Calculated properties

According to DFT (r2SCAN), silver at the symmetric [$\bar{1}$11] tilt boundary Σ7 (321) of fcc rhodium (substituting for Rh, 1.23 solute atoms per nm²) has a min. Ag-Rh interatomic distance, d$_{min}$ of 2.63 Å, a Bader partial charge on the Ag solute of 0.06 e and a change in grain boundary normal expansion with respect to the clean boundary of 0.04 Å.